CdP₂Si chalcopyrite, Cd-site Cr, 1 in every 10 substituted / DFT-r2SCAN / total spin moment m_s of the cell 4 μB / largest on-site spin moment 3.446 μB
delafossite CuGaO₂ in #166, Cu-site Rh, 14.3% Rh substitution / DFT-PBEsol (remark: doubtful) / total spin moment m_s of the cell 0.125 μB / largest on-site spin moment 0.096 μB
triclinic CaGe₂O₅, Ge-site W (site 2 of 3), 1 in every 12 substituted / DFT-r2SCAN / total spin moment m_s of the cell 2 μB
Ag4Cl3Br in I-42m, Te substituting for Cl (site 2 of 2), 1 in 12 / MS-B86bl (remark: doubtful) / total spin moment m_s of the cell 0.333 μB / largest on-site spin moment 0.086 μB